DFT results

formula & space group & case & theory & remark & result \\
\hline
Bi2ScSbSe2Te4 & - & sheet & DFT-HSE06 & doubtful & electron affinity χ 4.47 eV \\
BaO6PbZr2 & Pmm2 & +1.5% [001] uniaxial strain & DFT (LDA) & - & a 4.100 Å; b 8.192 Å; c 4.221 Å; theoretical density 7.297 g/cm³; maximum first-shell Ba–neighbour separation r_max 3.155 Å; average transverse strain -0.416 % \\